monoclinic metaboric acid (HBO₂) | r2SCAN+rVV10 shifted to the HSE06 gap | photon energy hν at the 1 per micron onset of direct absorption 8.94 eV | calculated optical absorption onset relative to E_g 0.41 eV | photon energy hν at the 10 per micron onset of direct absorption 9.31 eV | optical absorption coefficient for vertical transitions at a wavelength of 589 nm 0.00 per μm | photovoltaic efficiency limit of a 0.5 μm film from direct optical transitions 0.0 %
C28H14F10N4 (space group P-1) | HSE06 | calculated electronic band gap 3.0 eV
Nb4InGeC2 (space group P-6m2) | r2SCAN | atomic volume 15 Å^3/atom
ZrPdCuAl (space group P-3m1) | r2SCAN | ⟨V_Bader⟩(Zr) 14.2 Å3 | ⟨V_Bader⟩(Pd) 22.7 Å3 | ⟨V_Bader⟩(Cu) 18.2 Å3 | ⟨V_Bader⟩(Al) 9.8 Å3